Simulation summary

- (110) surface of molybdenum with a 2×1 superstructure of oxygen in threefold hollows at half-monolayer coverage, surface Mo atom (bonded to 14 Mo, and to N of the adsorbate; 3.3 Å below the adsorbate-free surface's top heavy atom) beside reacted NF3 (split into N (on Mo) and 3 × F (on Mo)), adsorbed at a surface density of 0.89 × 10¹⁴ per cm²: r²SCAN ΔSCF on r²SCAN+rVV10 geometries (remark: its lab check passed, but had no case like this; other products may be lower) Mo 3d5/2 BE (vs. E_F, one-point calibration to experiment) 228.04 eV, E_B(Mo 3d5/2) − E_B(substrate Mo 3d5/2) 0.15 eV, initial-state term of ΔE_B(Mo 3d5/2) relative to the substrate line 0.20 eV, final-state relaxation term in BE(Mo 3d5/2) − BE(substrate Mo 3d5/2) -0.05 eV